Computed values

According to r²SCAN ΔSCF on r²SCAN+rVV10 geometries, a surface Zr atom (bonded to 6 O, and to N of the adsorbate; 1.2 Å below the adsorbate-free surface's top heavy atom) beside the adsorbed product of the step O-Hf(C5H5)(NMe2)2* + H2O → O-Hf(C5H5)(NMe2)(OH)* + HNMe2 (earlier: HfCp(NMe2)3 binds at O-H and loses NMe2 as HNMe2) on hydroxylated m-ZrO2(-111) slab with 4.5 bridge-bonded OH per nm² of surface (adsorption density 0.75 nm⁻²) (remark: its lab check passed, but had no case like this; the product may have lower forms; less sure for a transition metal in a compound) has a ΔBE(Zr 3d5/2) vs. the substrate peak of 0.18 eV, a Zr 3d5/2 initial-state shift vs. the substrate line of 0.21 eV and a Zr 3d5/2 XPS shift due to final-state effects, measured from the substrate's own peak of -0.03 eV.